Formula; Symmetry; Case; Theory; ΔE_f [eV per atom]; measured
NiSi2; Fm-3m; -; r²SCAN; -0.3; formation enthalpy -94.2 kJ/mol (298 K)
intermetallic Ca4PdCu3; No. 25; -; LDA; -0.3; -
TmZnAl; P63/mmc; -; r²SCAN; -0.5; -
Na2Sn2Se3 (sodium tin selenide); No. 199; -; r2SCANh; -0.8; -
intermetallic Hf4CoGa; No. 124; -; r²SCAN; -0.3; -
ordered Mg0.5Hg0.25Zn0.25Se0.0625S0.9375; No. 8; -; r2SCANh; -1.1; -
MoSbOF9; No. 2; non-spin-polarized; r2SCAN+rVV10; -2.5; -
LuInO3; Ibca; -; HSE06; -2.6; -